Calculated properties

Task: estimate the r²SCAN+rVV10 result for the neutral H vacancy in cubic LiCa₂TcH₆ [Fm3̄m, no. 225] (40-atom cell, μ_i = μ_i(pure element)).
Answer: defect formation energy 1.8 eV